Compound; Symmetry; System; Theory; Result
AgSSb; C2/m; under 6 GPa pressure; PBEsol; lowest q = 0 optical phonon frequency ν_opt (minus sign if imaginary) 52.25 1/cm
Pb4Se2STe; Cm; +2% uniaxial strain along [001]; GFN1-xTB (tight binding); lowest q = 0 optical phonon frequency ν_opt (minus sign if imaginary) 37.38 1/cm
ordered In0.75Ga0.25Se; R3m; -1.5% isotropic strain within the (0001) plane; rVV10; lowest q = 0 optical phonon frequency ν_opt (minus sign if imaginary) 17.90 1/cm
rhombohedral Sb; -; [1-100]–[0001] shear strain: +1.12%; HSE06; lowest q = 0 optical phonon frequency ν_opt (minus sign if imaginary) 128.0 1/cm
AuPd3; I4/mmm; -; PET-OMat-S (machine-learned potential); lowest q = 0 optical phonon frequency ν_opt (minus sign if imaginary) 115.6 1/cm
TaTi5; P-1; -; HSE06; lowest q = 0 optical phonon frequency ν_opt (minus sign if imaginary) -125.7 1/cm
HfLa2MgO6; R-3; -; HSE06; lowest q = 0 optical phonon frequency ν_opt (minus sign if imaginary) -48.65 1/cm
M-O4TaY; C2/c; under uniaxial strain of +3% in the [100] direction, other dimensions fixed; PBEsol; lowest q = 0 optical phonon frequency ν_opt (minus sign if imaginary) 102.3 1/cm
CN5NbTi5; P3m1; -; SevenNet-0 (machine-learned potential); lowest q = 0 optical phonon frequency ν_opt (minus sign if imaginary) 92.59 1/cm
Al3InP2Sb2; R3m; +1% isotropic strain within the (0001) plane; r2SCAN; lowest q = 0 optical phonon frequency ν_opt (minus sign if imaginary) 45.35 1/cm
Ag2LaY3; P4/mmm; -; MACE-MPA-0 (machine-learned potential); lowest q = 0 optical phonon frequency ν_opt (minus sign if imaginary) 47.17 1/cm
O8Zn6Zr; Fm-3m; -; r2SCAN+D3(BJ); "lowest q = 0 optical phonon frequency ν_opt (minus sign if imaginary) 49.68 1/cm; average high-frequency dielectric constant 4.560; zero-frequency electronic refractive index (directional average) 2.135; extraordinary minus ordinary refractive index 0.000"
In4NAs3; P3m1; at 4.5 GPa; GFN1-xTB (tight binding); lowest q = 0 optical phonon frequency ν_opt (minus sign if imaginary) -36.06 1/cm
Zr2As2S; I4/mmm; -; PET-MAD-S 1.6 (machine-learned potential); lowest q = 0 optical phonon frequency ν_opt (minus sign if imaginary) 74.24 1/cm
AsLaO6Pt; P312; lattice fixed to that of LaPtSbO6; PBEsol; "lowest q = 0 optical phonon frequency ν_opt (minus sign if imaginary) 100.2 1/cm; average high-frequency dielectric constant 5.332; zero-frequency electronic refractive index (directional average) 2.309; extraordinary minus ordinary refractive index -0.341"
C5P4; R3c; under 1 GPa pressure; HSE06+D3(BJ); lowest q = 0 optical phonon frequency ν_opt (minus sign if imaginary) 43.02 1/cm